{"compound": "ReCsF6", "space_group": "R-3, rhombohedral", "method": "optB86b-vdW", "largest local magnetic moment (spin contribution) [μ_B]": 1.595}
{"compound": "ZnCd2S2Se", "space_group": "Imm2, orthorhombic", "method": "PET-MAD-S 1.6 (machine-learned potential)", "enthalpy of formation [eV/atom]": -0.86}
{"compound": "AgNb2", "space_group": "I4/mmm, tetragonal", "method": "RPA@PBEsol", "remark": "doubtful: it includes the strain energy of another functional's geometry", "enthalpy of formation [eV/atom]": 0.13}
{"compound": "Ru4WTi5", "space_group": "P4/mmm, tetragonal", "method": "PET-OMat-S (machine-learned potential)", "bulk modulus B0 [GPa]": 204}
{"compound": "Al2CuPt", "space_group": "Cmme, orthorhombic", "method": "HSE06", "enthalpy of formation [eV/atom]": -0.72}
{"compound": "Cd3S2Se", "space_group": "R3m, rhombohedral", "method": "MACE-MPA-0 (machine-learned potential)", "enthalpy of formation [eV/atom]": -0.64}
{"compound": "Ni5Fe2Pt", "space_group": "Cmmm, orthorhombic", "method": "LDA", "remark": "doubtful: it includes the strain energy of another functional's geometry", "enthalpy of formation [eV/atom]": -0.06}
{"compound": "PbCs2F2Br4", "space_group": "C2/m, monoclinic", "method": "B3PW91", "computed electronic band gap [eV]": 2.75}
{"compound": "W3V2Nb3", "space_group": "Immm, orthorhombic", "method": "r2SCAN+SOC", "V/N [Å³ per atom]": 16.0}
{"compound": "SrC6", "space_group": "Pm-3m, cubic", "method": "MS2", "computed electronic band gap [eV]": 0.00, "experiment": "SrC6 (P63/mmc): band gap 0 eV (a metal, no gap)"}
{"compound": "CaO2", "space_group": "I4/mmm", "system": "at 8 GPa", "method": "r²SCAN", "V/N [Å³ per atom]": 11.2}
{"compound": "MoVGaC", "space_group": "P-3m1", "method": "vdW-DF3-opt2", "density of states N(E) averaged over approximately EF ± 0.2 eV [states/eV per atom]": 0.526}